{"compound": "orthorhombic LaZrCu", "space_group": "Cmcm", "system": "(100) surface, 10.1 Å film", "method": "HSE06", "computed band gap [eV]": 0.00}
{"compound": "orthorhombic Pt6Cu5As", "space_group": "Immm", "system": "(001) surface, 5.9 Å film", "method": "HSE06", "computed band gap [eV]": 0.00}
{"compound": "monoclinic Sr3In4Ga2", "space_group": "C2/m", "method": "HSE06", "computed band gap [eV]": 0.00}
{"compound": "tetragonal FePt2Ni", "space_group": "I-4m2", "method": "PBEsol", "computed band gap [eV]": 0.00}
{"compound": "hexagonal Co2AgAl", "space_group": "P-6m2", "system": "(11-20) surface, 8.0 Å film", "method": "r²SCAN", "computed band gap [eV]": 0.00}
{"compound": "monoclinic PbSn5Se6", "space_group": "C2/m", "system": "(010) surface, 19.0 Å film", "method": "HSEsol+SOC", "remark": "doubtful: so small a gap may close between the k-points", "computed band gap [eV]": 0.07}
{"compound": "tetragonal Zr2Co2Al", "space_group": "P4/mbm", "system": "(100) surface, 3.4 Å film", "method": "PBEsol", "computed band gap [eV]": 0.00}
{"compound": "monoclinic UPb2TeO8", "space_group": "P2_1/c", "system": "(001) surface, 11.9 Å film", "method": "HISS", "computed band gap [eV]": 4.43}
{"compound": "Hf6FeNi", "space_group": "I4/mmm", "method": "vdW-DF3-opt1", "computed band gap [eV]": 0.00}
{"compound": "Y8IrZn2", "space_group": "C2/m", "system": "(110) surface, 4.8 Å film", "method": "r²SCAN", "computed band gap [eV]": 0.00}
{"compound": "tetragonal Fr5AuBr4", "space_group": "I4/mmm", "system": "(100) surface, 10.3 Å film", "method": "HISS", "computed band gap [eV]": 3.08}
{"compound": "Au4GaSnSb2", "space_group": "I4/mmm", "system": "(100) surface, 8.4 Å film", "method": "HISS", "computed band gap [eV]": 0.00}
{"compound": "ZrHf4Co", "space_group": "P4/mmm", "method": "PBEsol+DMFT", "computed band gap [eV]": 0.00}
{"compound": "monoclinic NdSBr", "space_group": "P2_1/c", "method": "HSE06", "computed band gap [eV]": 3.36}
{"compound": "PdCuSn", "space_group": "I4/mmm", "method": "HSE06", "computed band gap [eV]": 0.00}
{"compound": "monoclinic LaRuSi2", "space_group": "P2_1/m", "system": "(010) surface, 4.1 Å film", "method": "HSE06", "computed band gap [eV]": 0.00}
{"compound": "triclinic La2YIn3Se4S2", "space_group": "P-1", "method": "sX-LDA", "computed band gap [eV]": 1.37}
{"compound": "orthorhombic BaYNO", "space_group": "Pca2_1", "system": "(100) surface, 7.1 Å film", "method": "mBEEF", "computed band gap [eV]": 1.25}
{"compound": "orthorhombic SrFe2ZrO6", "space_group": "Pmn2_1", "method": "WC", "remark": "not the ground state", "computed band gap [eV]": 0.00}
{"compound": "beta-UCdO4", "system": "(010) surface, 14.1 Å film", "method": "HSEsol", "computed band gap [eV]": 3.84}
{"compound": "Au4Ag", "space_group": "C2/m", "system": "(110) surface, 10.3 Å film", "method": "rMS-RPBEl", "computed band gap [eV]": 0.00}
{"compound": "hexagonal Pd6InBi2", "space_group": "P-62m", "system": "(10-10) surface, 6.5 Å film", "method": "HSE06", "computed band gap [eV]": 0.00}
{"compound": "TiRh2", "system": "(010)-oriented film, about 12 Å thick, with Mn for the outermost Ti", "method": "HSE03", "computed band gap [eV]": 0.00}
{"compound": "orthorhombic Sn2SSe2Te", "space_group": "Imm2", "system": "(110) surface, 16.3 Å film", "method": "N12", "computed band gap [eV]": 0.00}
{"compound": "hexagonal Ti4SiC2As", "space_group": "P-6m2", "system": "(11-20) surface, 4.6 Å film", "method": "vdW-DF3-opt1", "computed band gap [eV]": 0.00}
{"compound": "monoclinic Pt7Ag4", "space_group": "C2/m", "system": "(001) surface, 13.4 Å film", "method": "HISS", "computed band gap [eV]": 0.00}
{"compound": "Na3H2I", "system": "(100) film, about 9 Å thick (on the ordered crystal's own axes), with Rb for the outermost Na", "method": "HISS", "computed band gap [eV]": 3.93}
{"compound": "rhombohedral Zn2Pt3Si", "space_group": "R-3m", "method": "PBEsol", "computed band gap [eV]": 0.00}
{"compound": "orthorhombic ordered WSe0.5Te1.5", "space_group": "Pmc2_1", "method": "r2SCAN+rVV10", "computed band gap [eV]": 0.96}
{"compound": "monoclinic HfTiN", "space_group": "C2/m", "system": "(001) surface, 9.7 Å film", "method": "HSE06", "computed band gap [eV]": 0.00}
{"compound": "hexagonal BaMo3Te3", "space_group": "P6_3/m", "system": "(0001) surface, 9.1 Å film", "method": "HSE06", "computed band gap [eV]": 0.00}
{"compound": "Y3Cu2Zn4", "space_group": "C2/m", "system": "(001) surface, 15.1 Å film", "method": "HSE12s", "computed band gap [eV]": 0.00}